DFT results

formula & symmetry & case & theory & remark & result \\
\hline
TiB₂ & P6/mmm, hexagonal & substitutional Ca on the Ti site (CaTi) & RPBE on r2SCAN geometries & not checked against measurements; may not be converged with the cell's size & Ca impurity formation energy, referenced to bulk Ca and bulk Ti 4.07 eV \\
gaseous Co(C2Me2)(CO)2(NO)⁺ & - & doublet, cation of: (2-butyne)dicarbonyl(nitrosyl)cobalt & ωB97X-D3(BJ) & - & shortest Co–C bond length (central atom to ligand) 1.943 Å; maximum Co–C distance (central atom to ligand) 2.202 Å; distance between the cobalt and nitrogen atoms 1.800 Å; C–Co–C valence angle 98 degrees; smallest C-Co-C2Me2 angle 107 degrees; largest C-Co-C2Me2 angle 112 degrees \\